Calculated properties

Calculations on the gas-phase electron-impact dissociative ionization HfOCl<sub>2</sub> + e⁻ → O⁺ + HfCl<sub>2</sub> + 2e⁻ with ωB97M-V//ωB97X-D3(BJ) (remark: not checked against measurements) yield a 0 K thermochemical threshold energy of 20.87 eV.
With r2SCAN-D4//ωB97X-D3(BJ), we obtain for dissociative electron attachment to gas-phase ZrOBr yielding O⁻ and ZrBr (remark: not checked against measurements; a ground state's spin is unsure) a 0 K thermochemical threshold energy of 6.33 eV.